DFT results

compound  space group  functional  result
BaTlO2Br  No. 12  DFT-HSE06  calculated electronic band gap 3.9 eV
ScNbGe  I4/mmm  DFT-r2SCAN  density 6.17 g cm⁻³; energy relative to competing phases 20 meV/atom; atomization energy per atom 5.48 eV/atom; electronic DOS g(EF) 0.75 per eV per atom